[DFT-PBEsol] carbon [Fd-3m], biaxial ε∥ = -1.6%, (001) plane (remark: without LO-TO splitting): highest Γ-point phonon frequency = 1346 1/cm; vs measured: unstrained C (diamond, Fd-3m): highest zone-centre phonon = 1332 cm⁻¹ (single crystal, T2g, Raman)